We ran r²SCAN+rVV10 on the band of the rock of CH3 bonded to C (mixed with the C-O stretch of O bonded to Al and C; the 2nd highest in wavenumber of 3 such; one mode per cell) at the reacting site after the step O-SiMe3* + AlMe2(OiPr) → O-AlMe(OiPr)* + SiMe4 (earlier: SiMe3(NMe2) binds at O-H and loses NMe2 as HNMe2) on (101)-oriented alpha-cristobalite SiO2 with 4.9 Q3 Si-OH surface sites per nm² (in-plane cell area of 1.6 nm²) (remark: the product may have lower forms) and found that its proportion of the band due to the named motion is 51 %.